Computed values

With r2SCAN+rVV10, we obtain for PrSCl (space group P21/c) (remark: 4f levels left out) a convex hull distance ΔE_hull of 14 meV atom⁻¹ and a ρ_calc of 4.18 g/cc.
With r2SCAN, we obtain for TaV2B6 (space group P6/mmm) an ε_1 at 633 nm of -8.6 and an imaginary dielectric function ε_2(633 nm) of 18.
Calculations on CrRh8 (space group I4/mmm) with r2SCAN yield an unscreened free-electron (Drude) plasma energy of 7.12 eV, a minimum unscreened plasma energy over polarizations of 7.02 eV, a lowest-energy plasmon of 9.31 eV, a plasmonic quality factor −ε_1/ε_2 at 633 nm of 0.90, an absorptance averaged over the solar spectrum in the opaque limit of 20 % and a visible light transmittance of a 10 nm film of 11 %.
Calculations on Gd10C4Cl17 (space group P-1) with r2SCAN+rVV10 yield a second-order elastic constant C11 of 70.6 GPa, a second-order elastic constant C12 of 10.5 GPa, a second-order elastic constant C13 of 16.6 GPa, a second-order elastic constant C22 of 70.9 GPa, a second-order elastic constant C23 of 12.4 GPa and a second-order elastic constant C33 of 53.3 GPa.
Calculations on C5H4OS3 (space group P21/c) with HSE06 yield a computed E_g of 3.6 eV.
With HSE06, we obtain for RbBa2IO6 (space group R-3) a computed E_g of 4.7 eV.
Calculations on Mn6O5F7 (space group Amm2) with r2SCAN+U yield an average volume per atom of 11 Å^3/atom.
Calculations on Cs2CaCdP2 (space group P-4m2) with r2SCAN+rVV10 yield an abs(C_Q) for Ca of 1.24 MHz, a frequency of the uppermost Ca NQR line of 0.267 MHz, an EFG V_zz (Cd) of 5.46 ×10²¹ V/m², an asymmetry parameter of the electric field gradient at Cd of 0.00, an EFG V_zz (P) of -7.17 ×10²¹ V/m² and an asymmetry parameter of the electric field gradient at P of 0.80.
Calculations on Bi3InO6 (space group R-3) with r2SCAN yield a mean Bi Bader volume of 20.4 Å3, a mean In Bader volume of 11.7 Å3 and a mean O Bader volume of 15.4 Å3.
Calculations on Sb5O7I (space group P-62c) with r2SCAN+SOC yield a valence-band spin splitting Δ_v of 0.00 meV, a conduction-band spin splitting of 0.00 meV and a k-linear conduction-band spin-splitting coefficient of 0.11 eV Å.
With r2SCAN+rVV10, we obtain for Bi3Te2Se (space group P-3m1) a reflectivity (450 nm) of 70 %, a reflectivity (550 nm) of 63 %, a reflectivity (633 nm) of 61 % and a reflectivity (650 nm) of 60 %.
With r2SCAN, we obtain for Bi3O3(AsO4) (space group R3m) a closest As–O contact distance of 1.71 Å and a closest Bi–O contact distance of 2.11 Å.
With r2SCAN, we obtain for La2Au4InSi3 (space group P-4m2) a K_0 of 106 GPa.
Calculations on AgCu2AsTe4 (space group I-42m) with r2SCAN+rVV10 yield an imaginary part of the interband dielectric function at 3 eV of 8.4 and an imaginary part of the interband dielectric function at 5 eV of 7.5.
Calculations on Na2Am(CO3)(PO4) (space group P21/m) with r2SCAN yield an enthalpy of formation of -2.4 eV per atom.
Calculations on UI4Br (space group P-1) with r2SCAN+rVV10 yield an EFG V_zz (Br) of 6.15 ×10²¹ V/m², an asymmetry parameter of the electric field gradient at Br of 0.82, an abs(C_Q) for Br of 45.9 MHz and a frequency of the uppermost Br NQR line of 25.4 MHz.